Calculated properties

Formula, Symmetry, System, Theory, Surface energy [J m⁻²]
Ba8HfIr4Ta3O24, No. 221, (100) surface, r²SCAN, 1.31
intermetallic VNiPt2, No. 59, "(001) surface, spin-unpolarized", r²SCAN, 1.99
delafossite copper tantalum nitride, -, (01-12) surface, r²SCAN, 0.89
TiTa3S6 (titanium tantalum sulfide), No. 63, (001) surface, r2SCAN+rVV10, 1.02
Cu4Se5S, No. 59, (100) surface, r²SCAN, 0.28
tetragonal calcium tungstate, -, (001) surface, r²SCAN, 0.58
intermetallic Y3Ni3Ir, No. 148, "(11-20) surface, spin-unpolarized", r²SCAN, 1.15
Ta6In3C4 (tantalum indium carbide), No. 187, (0001) surface, PBEsol, 1.00